Task: estimate the DFT (PBEsol) result for the neutral hydrogen interstitial in rhombohedral Y2TeO6 [R-3, No. 148] (periodic cell with 36 atoms).
Answer: max. displacement of host atoms 0.582 Å